With r²SCAN shifted to the HSE06 gap, we obtain for BaIn2O4 [P21/c] a theoretical optical absorption onset relative to E_g of 0.45 eV, a direct absorption onset at α = 10 μm⁻¹ of 4.08 eV, a direct absorption coefficient at 589 nm of 0.00 per μm and an ideal solar cell efficiency for a 0.5 μm thick absorber with direct absorption only of 3.0 %.
With r²SCAN+U shifted to the HSE06 gap, we obtain for CsK2CrO4 [I-42m] a theoretical optical absorption onset relative to E_g of 0.31 eV, a direct absorption onset at α = 10 μm⁻¹ of 4.96 eV, a direct absorption coefficient at 589 nm of 0.00 per μm and an ideal solar cell efficiency for a 0.5 μm thick absorber with direct absorption only of 1.9 %.
Calculations on BaAg2SiSe3S [P1] with r²SCAN+rVV10 shifted to the HSE06 gap yield a theoretical optical absorption onset relative to E_g of 1.34 eV, a direct absorption onset at α = 10 μm⁻¹ of 3.29 eV, a direct absorption coefficient at 589 nm of 0.19 per μm and an ideal solar cell efficiency for a 0.5 μm thick absorber with direct absorption only of 7.1 %.
With r²SCAN+rVV10 shifted to the HSE06 gap, we obtain for HgNp(SO4)2 [P-3m1] a theoretical optical absorption onset relative to E_g of 0.04 eV, a direct absorption onset at α = 10 μm⁻¹ of 2.17 eV and an ideal solar cell efficiency for a 0.5 μm thick absorber with direct absorption only of 27.8 %.
With r²SCAN+U shifted to the HSE06 gap, we obtain for Rb3CeV2O8 [P-3m1] a theoretical optical absorption onset relative to E_g of 2.97 eV, a direct absorption onset at α = 10 μm⁻¹ of 5.92 eV, a direct absorption coefficient at 589 nm of 0.00 per μm and an ideal solar cell efficiency for a 0.5 μm thick absorber with direct absorption only of 0.9 %.
Calculations on Ag2VF7 [C2/c] with r²SCAN shifted to the HSE06 gap yield a theoretical optical absorption onset relative to E_g of 0.03 eV, a direct absorption onset at α = 10 μm⁻¹ of 1.45 eV, a direct absorption coefficient at 589 nm of 17 per μm and an ideal solar cell efficiency for a 0.5 μm thick absorber with direct absorption only of 32.2 %.
Calculations on Ca2CeZrN4 [P2/m] with r²SCAN shifted to the HSE06 gap yield a theoretical optical absorption onset relative to E_g of 0.13 eV, a direct absorption onset at α = 10 μm⁻¹ of 2.32 eV, a direct absorption coefficient at 589 nm of 3.2 per μm and an ideal solar cell efficiency for a 0.5 μm thick absorber with direct absorption only of 23.1 %.
Calculations on AgIn4GaSe8 [P-42m] with r²SCAN+rVV10 shifted to the HSE06 gap yield a theoretical optical absorption onset relative to E_g of 0.15 eV, a direct absorption onset at α = 10 μm⁻¹ of 2.83 eV, a direct absorption coefficient at 589 nm of 4.3 per μm and an ideal solar cell efficiency for a 0.5 μm thick absorber with direct absorption only of 27.5 %.
Calculations on Na2Ag2NpSe4 [C2/m] with r²SCAN shifted to the HSE06 gap yield a theoretical optical absorption onset relative to E_g of 0.34 eV, a direct absorption onset at α = 10 μm⁻¹ of 2.31 eV, a direct absorption coefficient at 589 nm of 4.1 per μm and an ideal solar cell efficiency for a 0.5 μm thick absorber with direct absorption only of 22.8 %.
With r²SCAN shifted to the HSE06 gap, we obtain for GdZnSbO [P4/nmm] a theoretical optical absorption onset relative to E_g of 0.80 eV, a direct absorption onset at α = 10 μm⁻¹ of 2.74 eV, a direct absorption coefficient at 589 nm of 7.3 per μm and an ideal solar cell efficiency for a 0.5 μm thick absorber with direct absorption only of 14.3 %.
Calculations on Ba5Bi3F [I4/mcm] with r²SCAN+rVV10 shifted to the HSE06 gap yield a theoretical optical absorption onset relative to E_g of 0.06 eV, a direct absorption onset at α = 10 μm⁻¹ of 1.48 eV, a direct absorption coefficient at 589 nm of 27 per μm and an ideal solar cell efficiency for a 0.5 μm thick absorber with direct absorption only of 29.5 %.
With r²SCAN+rVV10 shifted to the HSE06 gap, we obtain for C7H6N2O2S [Pna21] a theoretical optical absorption onset relative to E_g of 0.23 eV, a direct absorption onset at α = 10 μm⁻¹ of 3.02 eV, a direct absorption coefficient at 589 nm of 0.00 per μm and an ideal solar cell efficiency for a 0.5 μm thick absorber with direct absorption only of 9.0 %.
Calculations on Na2Ag2HfSe4 [C2/m] with r²SCAN shifted to the HSE06 gap yield a theoretical optical absorption onset relative to E_g of 0.14 eV, a direct absorption onset at α = 10 μm⁻¹ of 2.47 eV, a direct absorption coefficient at 589 nm of 3.6 per μm and an ideal solar cell efficiency for a 0.5 μm thick absorber with direct absorption only of 27.3 %.
With r²SCAN shifted to the HSE06 gap, we obtain for MgPtTeO6 [P42nm] a theoretical optical absorption onset relative to E_g of 1.13 eV, a direct absorption onset at α = 10 μm⁻¹ of 3.98 eV, a direct absorption coefficient at 589 nm of 0.00 per μm and an ideal solar cell efficiency for a 0.5 μm thick absorber with direct absorption only of 1.7 %.
With r²SCAN shifted to the HSE06 gap, we obtain for PdAuF6 [P21/c] a theoretical optical absorption onset relative to E_g of 0.58 eV, a direct absorption onset at α = 10 μm⁻¹ of 2.36 eV, a direct absorption coefficient at 589 nm of 0.00 per μm and an ideal solar cell efficiency for a 0.5 μm thick absorber with direct absorption only of 12.7 %.
With r²SCAN+U shifted to the HSE06 gap, we obtain for CoMn2TiO6 [R3] a theoretical optical absorption onset relative to E_g of 0.10 eV, a direct absorption onset at α = 10 μm⁻¹ of 1.92 eV, a direct absorption coefficient at 589 nm of 25 per μm and an ideal solar cell efficiency for a 0.5 μm thick absorber with direct absorption only of 24.4 %.
Calculations on LiSbOS [Pca21] with r²SCAN+rVV10 shifted to the HSE06 gap yield a theoretical optical absorption onset relative to E_g of 0.45 eV, a direct absorption onset at α = 10 μm⁻¹ of 2.70 eV, a direct absorption coefficient at 589 nm of 0.00 per μm and an ideal solar cell efficiency for a 0.5 μm thick absorber with direct absorption only of 14.6 %.
Calculations on AcTeF [P-6m2] with r²SCAN shifted to the HSE06 gap + SOC yield a theoretical optical absorption onset relative to E_g of 0.23 eV, a direct absorption onset at α = 10 μm⁻¹ of 3.13 eV, a direct absorption coefficient at 589 nm of 2.3 per μm and an ideal solar cell efficiency for a 0.5 μm thick absorber with direct absorption only of 24.5 %.
With r²SCAN+U shifted to the HSE06 gap, we obtain for LaBi3Mn4O12 [Pm] a theoretical optical absorption onset relative to E_g of 0.58 eV, a direct absorption onset at α = 10 μm⁻¹ of 2.64 eV, a direct absorption coefficient at 589 nm of 0.67 per μm and an ideal solar cell efficiency for a 0.5 μm thick absorber with direct absorption only of 17.6 %.
Calculations on FrAgUSe3 [Cmcm] with r²SCAN+rVV10 shifted to the HSE06 gap yield a theoretical optical absorption onset relative to E_g of 0.18 eV, a direct absorption onset at α = 10 μm⁻¹ of 2.44 eV, a direct absorption coefficient at 589 nm of 0.00 per μm and an ideal solar cell efficiency for a 0.5 μm thick absorber with direct absorption only of 14.1 %.
Calculations on BaIr4S8 [C2/m] with r²SCAN shifted to the HSE06 gap yield a theoretical optical absorption onset relative to E_g of 0.13 eV, a direct absorption onset at α = 10 μm⁻¹ of 2.54 eV, a direct absorption coefficient at 589 nm of 4.5 per μm and an ideal solar cell efficiency for a 0.5 μm thick absorber with direct absorption only of 24.1 %.
With r²SCAN shifted to the HSE06 gap, we obtain for TlAs2O6 [P-31m] a theoretical optical absorption onset relative to E_g of 0.42 eV, a direct absorption onset at α = 10 μm⁻¹ of 3.53 eV, a direct absorption coefficient at 589 nm of 0.00 per μm and an ideal solar cell efficiency for a 0.5 μm thick absorber with direct absorption only of 8.6 %.
With r²SCAN shifted to the HSE06 gap, we obtain for Fr3Rb2AtO6 [C2/m] a theoretical optical absorption onset relative to E_g of 0.48 eV, a direct absorption onset at α = 10 μm⁻¹ of 3.38 eV, a direct absorption coefficient at 589 nm of 0.00 per μm and an ideal solar cell efficiency for a 0.5 μm thick absorber with direct absorption only of 6.2 %.
Calculations on W2OF8 [P1] with r²SCAN+U+rVV10 shifted to the HSE06 gap yield a theoretical optical absorption onset relative to E_g of 0.27 eV, a direct absorption onset at α = 10 μm⁻¹ of 2.98 eV, a direct absorption coefficient at 589 nm of 0.30 per μm and an ideal solar cell efficiency for a 0.5 μm thick absorber with direct absorption only of 16.2 %.
Calculations on Ca3GaP3 [Pnma] with r²SCAN shifted to the HSE06 gap yield a theoretical optical absorption onset relative to E_g of 0.49 eV, a direct absorption onset at α = 10 μm⁻¹ of 2.72 eV, a direct absorption coefficient at 589 nm of 2.5 per μm and an ideal solar cell efficiency for a 0.5 μm thick absorber with direct absorption only of 19.4 %.
With r²SCAN+rVV10 shifted to the HSE06 gap, we obtain for Rb3TeS2 [P-62m] a theoretical optical absorption onset relative to E_g of 1.68 eV, a direct absorption onset at α = 10 μm⁻¹ of 2.97 eV, a direct absorption coefficient at 589 nm of 0.32 per μm and an ideal solar cell efficiency for a 0.5 μm thick absorber with direct absorption only of 4.1 %.
Calculations on Ag2FeGeS4 [I-4] with r²SCAN shifted to the HSE06 gap yield a theoretical optical absorption onset relative to E_g of 0.03 eV, a direct absorption onset at α = 10 μm⁻¹ of 2.67 eV, a direct absorption coefficient at 589 nm of 0.00 per μm and an ideal solar cell efficiency for a 0.5 μm thick absorber with direct absorption only of 18.0 %.
Calculations on In2CrBr8 [C2/m] with r²SCAN+U+rVV10 shifted to the HSE06 gap yield a theoretical optical absorption onset relative to E_g of 0.00 eV, a direct absorption onset at α = 10 μm⁻¹ of 4.71 eV, a direct absorption coefficient at 589 nm of 0.00 per μm and an ideal solar cell efficiency for a 0.5 μm thick absorber with direct absorption only of 6.8 %.
With r²SCAN+rVV10 shifted to the HSE06 gap, we obtain for CaYCuTe3 [P21/m] a theoretical optical absorption onset relative to E_g of 0.92 eV, a direct absorption onset at α = 10 μm⁻¹ of 2.68 eV, a direct absorption coefficient at 589 nm of 1.4 per μm and an ideal solar cell efficiency for a 0.5 μm thick absorber with direct absorption only of 14.4 %.
Calculations on Cs3F5 [Fdd2] with r²SCAN shifted to the HSE06 gap yield a theoretical optical absorption onset relative to E_g of 0.00 eV, a direct absorption onset at α = 10 μm⁻¹ of 2.53 eV, a direct absorption coefficient at 589 nm of 0.00 per μm and an ideal solar cell efficiency for a 0.5 μm thick absorber with direct absorption only of 10.0 %.
With r²SCAN shifted to the HSE06 gap, we obtain for CuReF6 [P-1] a theoretical optical absorption onset relative to E_g of 0.03 eV, a direct absorption onset at α = 10 μm⁻¹ of 2.28 eV, a direct absorption coefficient at 589 nm of 0.00 per μm and an ideal solar cell efficiency for a 0.5 μm thick absorber with direct absorption only of 17.1 %.
Calculations on La2AgAlSe5 [Cmc21] with r²SCAN+rVV10 shifted to the HSE06 gap yield a theoretical optical absorption onset relative to E_g of 0.12 eV, a direct absorption onset at α = 10 μm⁻¹ of 2.96 eV, a direct absorption coefficient at 589 nm of 4.5 per μm and an ideal solar cell efficiency for a 0.5 μm thick absorber with direct absorption only of 21.6 %.